Within rev-vdW-DF2, GeF2 in P212121 (+1.5% uniaxial strain along [001]) is found to have an effective mass of electrons of 1.19 mₑ.